Calculated properties

- gaseous RuHCl2, name: dichlorohydridoruthenium: G0W0@ωB97X-D3(BJ)//ωB97X-D3(BJ) (remark: not checked against measurements) binding energy of occupied level 7 (counted from the highest, with levels of like energy grouped) 12.3 eV, binding energy of occupied level 8 (counted from the highest, with levels of like energy grouped) 12.5 eV, binding energy of occupied level 9 (counted from the highest, with levels of like energy grouped) 13.2 eV, binding energy of occupied level 10 (counted from the highest, with levels of like energy grouped) 14.0 eV, binding energy of occupied level 11 (counted from the highest, with levels of like energy grouped) 14.3 eV, binding energy of occupied level 12 (counted from the highest, with levels of like energy grouped) 15.0 eV
- gaseous SiOI, name: iodooxosilicon: G0W0@ωB97X-D3(BJ)//ωB97X-D3(BJ) (remark: not checked against measurements) binding energy of occupied level 7 (counted from the highest, with levels of like energy grouped) 13.3 eV, binding energy of occupied level 8 (counted from the highest, with levels of like energy grouped) 15.2 eV, binding energy of occupied level 9 (counted from the highest, with levels of like energy grouped) 15.9 eV, binding energy of occupied level 10 (counted from the highest, with levels of like energy grouped) 22.2 eV, binding energy of occupied level 11 (counted from the highest, with levels of like energy grouped) 28.7 eV, binding energy of occupied level 12 (counted from the highest, with levels of like energy grouped) 29.3 eV
- gaseous TaF5(PMe3), name: pentafluoro(trimethylphosphine)tantalum: G0W0@ωB97X-D3(BJ)//ωB97X-D3(BJ) (remark: not checked against measurements) binding energy of occupied level 7 (counted from the highest, with levels of like energy grouped) 15.2 eV, binding energy of occupied level 8 (counted from the highest, with levels of like energy grouped) 15.7 eV, binding energy of occupied level 9 (counted from the highest, with levels of like energy grouped) 16.0 eV, binding energy of occupied level 10 (counted from the highest, with levels of like energy grouped) 16.1 eV, binding energy of occupied level 11 (counted from the highest, with levels of like energy grouped) 16.3 eV, binding energy of occupied level 12 (counted from the highest, with levels of like energy grouped) 16.5 eV
- gaseous BMe2(NSi2H6), name: (disilylamino)dimethylborane: G0W0@ωB97X-D3(BJ)//ωB97X-D3(BJ) binding energy of occupied level 7 (counted from the highest, with levels of like energy grouped) 13.3 eV, binding energy of occupied level 8 (counted from the highest, with levels of like energy grouped) 13.8 eV, binding energy of occupied level 9 (counted from the highest, with levels of like energy grouped) 14.3 eV, binding energy of occupied level 10 (counted from the highest, with levels of like energy grouped) 14.6 eV, binding energy of occupied level 11 (counted from the highest, with levels of like energy grouped) 15.0 eV, binding energy of occupied level 12 (counted from the highest, with levels of like energy grouped) 15.6 eV
- gaseous Rh(allyl), name: (allyl)rhodium: G0W0@ωB97X-D3(BJ)//ωB97X-D3(BJ) (remark: not checked against measurements) binding energy of occupied level 7 (counted from the highest, with levels of like energy grouped) 12.9 eV, binding energy of occupied level 8 (counted from the highest, with levels of like energy grouped) 13.7 eV, binding energy of occupied level 9 (counted from the highest, with levels of like energy grouped) 14.4 eV, binding energy of occupied level 10 (counted from the highest, with levels of like energy grouped) 16.1 eV, binding energy of occupied level 11 (counted from the highest, with levels of like energy grouped) 18.4 eV, binding energy of occupied level 12 (counted from the highest, with levels of like energy grouped) 21.4 eV
- gaseous Si(tBu)Cl2, name: (tert-butyl)dichlorosilicon: G0W0@ωB97X-D3(BJ)//ωB97X-D3(BJ) (remark: not checked against measurements) binding energy of occupied level 7 (counted from the highest, with levels of like energy grouped) 12.6 eV, binding energy of occupied level 8 (counted from the highest, with levels of like energy grouped) 12.8 eV, binding energy of occupied level 9 (counted from the highest, with levels of like energy grouped) 13.5 eV, binding energy of occupied level 10 (counted from the highest, with levels of like energy grouped) 13.7 eV, binding energy of occupied level 11 (counted from the highest, with levels of like energy grouped) 14.2 eV, binding energy of occupied level 12 (counted from the highest, with levels of like energy grouped) 14.3 eV
- gaseous HfF2(OH)2, name: difluorodihydroxohafnium: G0W0@ωB97X-D3(BJ)//ωB97X-D3(BJ) (remark: not checked against measurements) binding energy of occupied level 7 (counted from the highest, with levels of like energy grouped) 15.4 eV, binding energy of occupied level 8 (counted from the highest, with levels of like energy grouped) 17.5 eV, binding energy of occupied level 9 (counted from the highest, with levels of like energy grouped) 17.9 eV, binding energy of occupied level 10 (counted from the highest, with levels of like energy grouped) 30.9 eV, binding energy of occupied level 11 (counted from the highest, with levels of like energy grouped) 35.4 eV
- gaseous Y(OH)3, name: trihydroxoyttrium: G0W0@ωB97X-D3(BJ)//ωB97X-D3(BJ) (remark: not checked against measurements) binding energy of occupied level 7 (counted from the highest, with levels of like energy grouped) 32.7 eV
- gaseous NiH(dmap), name: (1-dimethylamino-2-propoxo)hydridonickel: G0W0@ωB97X-D3(BJ)//ωB97X-D3(BJ) (remark: not checked against measurements) binding energy of occupied level 7 (counted from the highest, with levels of like energy grouped) 10.4 eV, binding energy of occupied level 8 (counted from the highest, with levels of like energy grouped) 10.5 eV, binding energy of occupied level 9 (counted from the highest, with levels of like energy grouped) 10.6 eV, binding energy of occupied level 10 (counted from the highest, with levels of like energy grouped) 11.3 eV, binding energy of occupied level 11 (counted from the highest, with levels of like energy grouped) 11.4 eV, binding energy of occupied level 12 (counted from the highest, with levels of like energy grouped) 11.6 eV
- gaseous Si(tBu)F3, name: (tert-butyl)trifluorosilane: G0W0@ωB97X-D3(BJ)//ωB97X-D3(BJ) binding energy of occupied level 7 (counted from the highest, with levels of like energy grouped) 16.0 eV, binding energy of occupied level 8 (counted from the highest, with levels of like energy grouped) 16.5 eV, binding energy of occupied level 9 (counted from the highest, with levels of like energy grouped) 17.3 eV, binding energy of occupied level 10 (counted from the highest, with levels of like energy grouped) 18.0 eV, binding energy of occupied level 11 (counted from the highest, with levels of like energy grouped) 18.9 eV
- gaseous Pt(PMe3), name: (trimethylphosphine)platinum: G0W0@ωB97X-D3(BJ)//ωB97X-D3(BJ) (remark: not checked against measurements) binding energy of occupied level 7 (counted from the highest, with levels of like energy grouped) 14.3 eV, binding energy of occupied level 8 (counted from the highest, with levels of like energy grouped) 15.0 eV, binding energy of occupied level 9 (counted from the highest, with levels of like energy grouped) 15.5 eV, binding energy of occupied level 10 (counted from the highest, with levels of like energy grouped) 18.1 eV, binding energy of occupied level 11 (counted from the highest, with levels of like energy grouped) 22.6 eV, binding energy of occupied level 12 (counted from the highest, with levels of like energy grouped) 24.5 eV
- gaseous Fe(CO)4(OH2), name: aquatetracarbonyliron: G0W0@ωB97X-D3(BJ)//ωB97X-D3(BJ) (remark: not checked against measurements) binding energy of occupied level 7 (counted from the highest, with levels of like energy grouped) 16.0 eV, binding energy of occupied level 8 (counted from the highest, with levels of like energy grouped) 16.3 eV, binding energy of occupied level 9 (counted from the highest, with levels of like energy grouped) 17.0 eV, binding energy of occupied level 10 (counted from the highest, with levels of like energy grouped) 18.5 eV, binding energy of occupied level 11 (counted from the highest, with levels of like energy grouped) 19.3 eV, binding energy of occupied level 12 (counted from the highest, with levels of like energy grouped) 20.6 eV
- gaseous V(O)Me, name: methyloxovanadium: G0W0@ωB97X-D3(BJ)//ωB97X-D3(BJ) (remark: not checked against measurements) binding energy of occupied level 7 (counted from the highest, with levels of like energy grouped) 13.4 eV, binding energy of occupied level 8 (counted from the highest, with levels of like energy grouped) 13.4 eV, binding energy of occupied level 9 (counted from the highest, with levels of like energy grouped) 21.2 eV, binding energy of occupied level 10 (counted from the highest, with levels of like energy grouped) 27.0 eV
- gaseous V(NEtMe), name: (ethylmethylamido)vanadium: G0W0@ωB97X-D3(BJ)//ωB97X-D3(BJ) (remark: not checked against measurements) binding energy of occupied level 7 (counted from the highest, with levels of like energy grouped) 12.5 eV, binding energy of occupied level 8 (counted from the highest, with levels of like energy grouped) 13.3 eV, binding energy of occupied level 9 (counted from the highest, with levels of like energy grouped) 14.3 eV, binding energy of occupied level 10 (counted from the highest, with levels of like energy grouped) 14.9 eV, binding energy of occupied level 11 (counted from the highest, with levels of like energy grouped) 15.3 eV, binding energy of occupied level 12 (counted from the highest, with levels of like energy grouped) 15.7 eV
- gaseous TiCpF, name: (cyclopentadienyl)fluorotitanium: G0W0@ωB97X-D3(BJ)//ωB97X-D3(BJ) (remark: not checked against measurements) binding energy of occupied level 7 (counted from the highest, with levels of like energy grouped) 14.2 eV, binding energy of occupied level 8 (counted from the highest, with levels of like energy grouped) 18.0 eV, binding energy of occupied level 9 (counted from the highest, with levels of like energy grouped) 18.4 eV, binding energy of occupied level 10 (counted from the highest, with levels of like energy grouped) 22.9 eV, binding energy of occupied level 11 (counted from the highest, with levels of like energy grouped) 27.4 eV, binding energy of occupied level 12 (counted from the highest, with levels of like energy grouped) 34.0 eV
- gaseous CrI3, name: chromium triiodide: G0W0@ωB97X-D3(BJ)//ωB97X-D3(BJ) (remark: not checked against measurements) binding energy of occupied level 7 (counted from the highest, with levels of like energy grouped) 10.7 eV, binding energy of occupied level 8 (counted from the highest, with levels of like energy grouped) 11.1 eV, binding energy of occupied level 9 (counted from the highest, with levels of like energy grouped) 11.5 eV, binding energy of occupied level 10 (counted from the highest, with levels of like energy grouped) 11.6 eV, binding energy of occupied level 11 (counted from the highest, with levels of like energy grouped) 12.1 eV, binding energy of occupied level 12 (counted from the highest, with levels of like energy grouped) 12.1 eV
- gaseous Ni(C2H4)(CO), name: carbonyl(ethylene)nickel: G0W0@ωB97X-D3(BJ)//ωB97X-D3(BJ) (remark: not checked against measurements) binding energy of occupied level 7 (counted from the highest, with levels of like energy grouped) 14.8 eV, binding energy of occupied level 8 (counted from the highest, with levels of like energy grouped) 15.2 eV, binding energy of occupied level 9 (counted from the highest, with levels of like energy grouped) 15.6 eV, binding energy of occupied level 10 (counted from the highest, with levels of like energy grouped) 16.2 eV, binding energy of occupied level 11 (counted from the highest, with levels of like energy grouped) 18.7 eV, binding energy of occupied level 12 (counted from the highest, with levels of like energy grouped) 19.6 eV
- gaseous W(CO)5(SMe2), name: pentacarbonyl(dimethyl sulfide)tungsten: G0W0@ωB97X-D3(BJ)//ωB97X-D3(BJ) (remark: not checked against measurements) binding energy of occupied level 7 (counted from the highest, with levels of like energy grouped) 13.7 eV, binding energy of occupied level 8 (counted from the highest, with levels of like energy grouped) 14.2 eV, binding energy of occupied level 9 (counted from the highest, with levels of like energy grouped) 14.7 eV, binding energy of occupied level 10 (counted from the highest, with levels of like energy grouped) 14.9 eV, binding energy of occupied level 11 (counted from the highest, with levels of like energy grouped) 14.9 eV, binding energy of occupied level 12 (counted from the highest, with levels of like energy grouped) 15.3 eV
- gaseous pyrazine: G0W0@ωB97X-D3(BJ)//ωB97X-D3(BJ) binding energy of occupied level 7 (counted from the highest, with levels of like energy grouped) 15.3 eV, binding energy of occupied level 8 (counted from the highest, with levels of like energy grouped) 16.9 eV, binding energy of occupied level 9 (counted from the highest, with levels of like energy grouped) 17.3 eV, binding energy of occupied level 10 (counted from the highest, with levels of like energy grouped) 17.8 eV
- gaseous SiMeEt, name: ethyl(methyl)silicon: G0W0@ωB97X-D3(BJ)//ωB97X-D3(BJ) (remark: not checked against measurements) binding energy of occupied level 7 (counted from the highest, with levels of like energy grouped) 20.4 eV, binding energy of occupied level 8 (counted from the highest, with levels of like energy grouped) 22.5 eV, binding energy of occupied level 9 (counted from the highest, with levels of like energy grouped) 24.2 eV
- gaseous PhNHMe, name: N-methylaniline: G0W0@ωB97X-D3(BJ)//ωB97X-D3(BJ) binding energy of occupied level 7 (counted from the highest, with levels of like energy grouped) 13.7 eV, binding energy of occupied level 8 (counted from the highest, with levels of like energy grouped) 14.2 eV, binding energy of occupied level 9 (counted from the highest, with levels of like energy grouped) 14.2 eV, binding energy of occupied level 10 (counted from the highest, with levels of like energy grouped) 15.0 eV, binding energy of occupied level 11 (counted from the highest, with levels of like energy grouped) 15.2 eV, binding energy of occupied level 12 (counted from the highest, with levels of like energy grouped) 15.8 eV
- gaseous Zn(SMe), name: (methanethiolato)zinc: G0W0@ωB97X-D3(BJ)//ωB97X-D3(BJ) (remark: not checked against measurements) binding energy of occupied level 7 (counted from the highest, with levels of like energy grouped) 17.2 eV, binding energy of occupied level 8 (counted from the highest, with levels of like energy grouped) 17.3 eV, binding energy of occupied level 9 (counted from the highest, with levels of like energy grouped) 19.9 eV, binding energy of occupied level 10 (counted from the highest, with levels of like energy grouped) 23.8 eV
- gaseous CrO2(OH)(OtBu), name: (tert-butoxo)(hydroxo)dioxochromium: G0W0@ωB97X-D3(BJ)//ωB97X-D3(BJ) (remark: not checked against measurements) binding energy of occupied level 7 (counted from the highest, with levels of like energy grouped) 13.5 eV, binding energy of occupied level 8 (counted from the highest, with levels of like energy grouped) 13.6 eV, binding energy of occupied level 9 (counted from the highest, with levels of like energy grouped) 13.7 eV, binding energy of occupied level 10 (counted from the highest, with levels of like energy grouped) 14.0 eV, binding energy of occupied level 11 (counted from the highest, with levels of like energy grouped) 14.1 eV, binding energy of occupied level 12 (counted from the highest, with levels of like energy grouped) 14.4 eV
- gaseous RuH(PF3)4, name: hydridotetrakis(trifluorophosphine)ruthenium: G0W0@ωB97X-D3(BJ)//ωB97X-D3(BJ) (remark: not checked against measurements) binding energy of occupied level 7 (counted from the highest, with levels of like energy grouped) 11.3 eV, binding energy of occupied level 8 (counted from the highest, with levels of like energy grouped) 12.8 eV, binding energy of occupied level 9 (counted from the highest, with levels of like energy grouped) 13.7 eV, binding energy of occupied level 10 (counted from the highest, with levels of like energy grouped) 14.1 eV, binding energy of occupied level 11 (counted from the highest, with levels of like energy grouped) 14.2 eV, binding energy of occupied level 12 (counted from the highest, with levels of like energy grouped) 14.7 eV
- gaseous Fe(CO)5, name: pentacarbonyliron: G0W0@ωB97X-D3(BJ)//ωB97X-D3(BJ) (remark: not checked against measurements) binding energy of occupied level 7 (counted from the highest, with levels of like energy grouped) 16.6 eV, binding energy of occupied level 8 (counted from the highest, with levels of like energy grouped) 17.4 eV, binding energy of occupied level 9 (counted from the highest, with levels of like energy grouped) 19.0 eV, binding energy of occupied level 10 (counted from the highest, with levels of like energy grouped) 19.5 eV, binding energy of occupied level 11 (counted from the highest, with levels of like energy grouped) 20.2 eV, binding energy of occupied level 12 (counted from the highest, with levels of like energy grouped) 35.1 eV
- gaseous Ir(OMe)3, name: trimethoxoiridium: G0W0@ωB97X-D3(BJ)//ωB97X-D3(BJ) (remark: not checked against measurements) binding energy of occupied level 7 (counted from the highest, with levels of like energy grouped) 15.3 eV, binding energy of occupied level 8 (counted from the highest, with levels of like energy grouped) 15.4 eV, binding energy of occupied level 9 (counted from the highest, with levels of like energy grouped) 15.5 eV, binding energy of occupied level 10 (counted from the highest, with levels of like energy grouped) 15.8 eV, binding energy of occupied level 11 (counted from the highest, with levels of like energy grouped) 16.4 eV, binding energy of occupied level 12 (counted from the highest, with levels of like energy grouped) 22.3 eV
- gaseous AsHF2, name: difluoroarsine: G0W0@ωB97X-D3(BJ)//ωB97X-D3(BJ) binding energy of occupied level 7 (counted from the highest, with levels of like energy grouped) 17.1 eV
- gaseous WCl5(SMe2), name: pentachloro(dimethyl sulfide)tungsten: G0W0@ωB97X-D3(BJ)//ωB97X-D3(BJ) (remark: not checked against measurements) binding energy of occupied level 7 (counted from the highest, with levels of like energy grouped) 12.6 eV, binding energy of occupied level 8 (counted from the highest, with levels of like energy grouped) 12.9 eV, binding energy of occupied level 9 (counted from the highest, with levels of like energy grouped) 13.5 eV, binding energy of occupied level 10 (counted from the highest, with levels of like energy grouped) 13.6 eV, binding energy of occupied level 11 (counted from the highest, with levels of like energy grouped) 13.9 eV, binding energy of occupied level 12 (counted from the highest, with levels of like energy grouped) 13.9 eV
- gaseous RuI(CO)2, name: dicarbonyliodoruthenium: G0W0@ωB97X-D3(BJ)//ωB97X-D3(BJ) (remark: not checked against measurements) binding energy of occupied level 7 (counted from the highest, with levels of like energy grouped) 10.5 eV, binding energy of occupied level 8 (counted from the highest, with levels of like energy grouped) 10.9 eV, binding energy of occupied level 9 (counted from the highest, with levels of like energy grouped) 11.2 eV, binding energy of occupied level 10 (counted from the highest, with levels of like energy grouped) 11.5 eV, binding energy of occupied level 11 (counted from the highest, with levels of like energy grouped) 16.3 eV, binding energy of occupied level 12 (counted from the highest, with levels of like energy grouped) 16.5 eV
- gaseous Zr(OiPr)2, name: diisopropoxozirconium: G0W0@ωB97X-D3(BJ)//ωB97X-D3(BJ) (remark: not checked against measurements; a ground state's spin is unsure; spin-contaminated) binding energy of occupied level 7 (counted from the highest, with levels of like energy grouped) 13.8 eV, binding energy of occupied level 8 (counted from the highest, with levels of like energy grouped) 14.0 eV, binding energy of occupied level 9 (counted from the highest, with levels of like energy grouped) 14.9 eV, binding energy of occupied level 10 (counted from the highest, with levels of like energy grouped) 15.4 eV, binding energy of occupied level 11 (counted from the highest, with levels of like energy grouped) 15.6 eV, binding energy of occupied level 12 (counted from the highest, with levels of like energy grouped) 16.3 eV
- gaseous CoCp(CO)(py), name: carbonyl(cyclopentadienyl)(pyridine)cobalt: G0W0@ωB97X-D3(BJ)//ωB97X-D3(BJ) (remark: not checked against measurements; a ground state's spin is unsure) binding energy of occupied level 7 (counted from the highest, with levels of like energy grouped) 8.0 eV, binding energy of occupied level 8 (counted from the highest, with levels of like energy grouped) 8.4 eV, binding energy of occupied level 9 (counted from the highest, with levels of like energy grouped) 9.4 eV, binding energy of occupied level 10 (counted from the highest, with levels of like energy grouped) 9.7 eV, binding energy of occupied level 11 (counted from the highest, with levels of like energy grouped) 10.3 eV, binding energy of occupied level 12 (counted from the highest, with levels of like energy grouped) 10.3 eV
- gaseous Mo(PhEt)(CO)3, name: tricarbonyl(ethylbenzene)molybdenum: G0W0@ωB97X-D3(BJ)//ωB97X-D3(BJ) (remark: not checked against measurements) binding energy of occupied level 7 (counted from the highest, with levels of like energy grouped) 13.2 eV, binding energy of occupied level 8 (counted from the highest, with levels of like energy grouped) 13.6 eV, binding energy of occupied level 9 (counted from the highest, with levels of like energy grouped) 13.6 eV, binding energy of occupied level 10 (counted from the highest, with levels of like energy grouped) 14.2 eV, binding energy of occupied level 11 (counted from the highest, with levels of like energy grouped) 14.4 eV, binding energy of occupied level 12 (counted from the highest, with levels of like energy grouped) 14.7 eV